Q: What does r2SCAN+rVV10 give for a C atom (bonded to 3 H and C; one of 2 alike) of intact adsorbed tricarbonyl(2,3-dimethylbutadiene)ruthenium on pristine Ru(0001) (at a coverage of 0.99/nm²) (remark: at best metastable, as a reacted form is lower)?
A: The shortest bond length C-H is 1.09 Å, the longest bond length C-H is 1.10 Å, the bond length C-C is 1.50 Å and the height above the adsorbate-free surface's top heavy atom is 4.8 Å.

Q: What does r2SCAN+rVV10 give for a C atom (in a molecule with no bond to the surface; bonded to 2 H and 2 C) of intact adsorbed EtCOOH on amorphous SiO2 surface at a coverage of 4.1 OH per nm² (at a coverage of 0.69/nm²) (remark: one small patch, and a learned potential made the glass; the surface is metastable, as it has a lower form)?
A: The shortest bond length C-H is 1.09 Å, the longest bond length C-H is 1.10 Å, the shortest bond length C-C is 1.50 Å, the longest bond length C-C is 1.52 Å and the height above the adsorbate-free surface's top heavy atom is -1.1 Å.

Task: estimate the r2SCAN+rVV10 result for a C atom (bonded to 3 H and C; one of 2 alike) of intact adsorbed iPrOH on pristine Ir(111) (at a coverage of 0.98/nm²).
Answer: shortest bond length C-H 1.09 Å, longest bond length C-H 1.10 Å, bond length C-C 1.51 Å and height above the adsorbate-free surface's top heavy atom 3.5 Å

Q: What does r2SCAN+rVV10 give for a C atom (bonded to 2 H and C, and to 3 Mo of the surface) of intact adsorbed C2H4 on pristine Mo(110) (at a coverage of 0.89/nm²) (remark: at best metastable, as a reacted form is lower)?
A: The shortest bond length C-H is 1.10 Å, the longest bond length C-H is 1.14 Å, the bond length C-C is 1.50 Å, the shortest bond length C-Mo (to the surface) is 2.37 Å, the longest bond length C-Mo (to the surface) is 2.47 Å and the height above the adsorbate-free surface's top heavy atom is 1.8 Å.

Q: What does r2SCAN+rVV10 give for a C atom (bonded to 3 H and C; C-C 1.48 Å) of intact adsorbed acetone on amorphous Al2O3 surface at a coverage of 7.2 OH per nm² (at a coverage of 0.90/nm²) (remark: one small patch, and a learned potential made the glass; the surface is metastable, as it has a lower form)?
A: The shortest bond length C-H is 1.09 Å, the longest bond length C-H is 1.11 Å and the height above the adsorbate-free surface's top heavy atom is 1.2 Å.